{"compound": "hexagonal gallium(III) nitride", "system": "V_Ga–V_N pair, charge +3, spin 3/2, about Cs symmetry, nucleus: N with 4 Ga at 1.93 to 1.96 Å, 2.99 Å from the atom with the most spin, mean of 2 alike", "method": "hybrid DFT (HSE06)", "remark": "a state with opposed spins is lower; the ground state is unsure", "atomic p spin population ρp (PAW sphere) [electrons]": 0.031}
{"compound": "monoclinic HfO2", "space_group": "P21/c", "system": "interstitial H, charge 0, spin 1/2, about C1 symmetry, nucleus: O with 1 H at 1.80 Å and 3 Hf at 2.07 to 2.15 Å, 1.8 Å from the atom with the most spin", "method": "hybrid DFT (HSE06)", "remark": "this charge is never the stable one", "atomic p spin population ρp (PAW sphere) [electrons]": 0.115}
{"compound": "rutile (titania)", "system": "V_O–V_Ti pair, charge -1, spin 1/2, about C1 symmetry, nucleus: Ti with 6 O at 1.88 to 2.01 Å, 2.01 Å from the atom with the most spin", "method": "hybrid DFT (HSE06)", "remark": "this charge is never the stable one", "atomic p spin population ρp (PAW sphere) [electrons]": -0.003, "d-orbital spin population in the atom's PAW sphere [electrons]": -0.029}
{"compound": "hafnon (hafnium orthosilicate)", "system": "P_Si center, charge -2, spin 1/2, about C1 symmetry, nucleus: O with 1 P at 1.68 Å and 2 Hf at 2.09 to 2.19 Å, 1.68 Å from the atom with the most spin", "method": "hybrid DFT (HSE06)", "remark": "this charge is never the stable one", "atomic p spin population ρp (PAW sphere) [electrons]": 0.076}
{"compound": "theta-aluminium oxide", "system": "V_O center, charge -1, spin 1/2, on the O site with 3 Al at a mean 1.79 Å, about Cs symmetry, nucleus: O with 4 Al at 1.79 to 2.07 Å, 2.07 Å from the atom with the most spin, mean of 2 alike", "method": "hybrid DFT (HSE06)", "atomic p spin population ρp (PAW sphere) [electrons]": 0.015}
{"compound": "alpha-quartz silicon dioxide", "space_group": "P3221", "system": "Ir_Si center, charge 0, spin 3/2, about C1 symmetry, nucleus: O with 1 Si at 1.62 Å and 1 Ir at 1.86 Å, 1.86 Å from the atom with the most spin, mean of 2 alike", "method": "hybrid DFT (HSE06)", "atomic p spin population ρp (PAW sphere) [electrons]": 0.177}
{"compound": "ordered Hf0.5Zr0.5O2", "space_group": "Pc", "system": "H_i–H_i pair, polar orthorhombic phase, Hf and Zr in alternate (001) planes, charge -1, spin 1/2, about C1 symmetry, nucleus: O with 1 H at 2.02 Å, 2 Hf at 2.06 to 2.07 Å and 1 Zr at 2.25 Å, 2.25 Å from the atom with the most spin", "method": "hybrid DFT (HSE06)", "remark": "this charge is never the stable one", "atomic p spin population ρp (PAW sphere) [electrons]": 0.011}
{"compound": "wurtzite ZnO", "space_group": "P63mc", "system": "Sn on Zn's site next to a vacancy of Zn, charge +1, spin 1/2, about C1 symmetry, nucleus: O with 4 Zn at 1.96 to 1.99 Å, 3.0 Å from the atom with the most spin", "method": "hybrid DFT (HSE06)", "atomic p spin population ρp (PAW sphere) [electrons]": 0.031}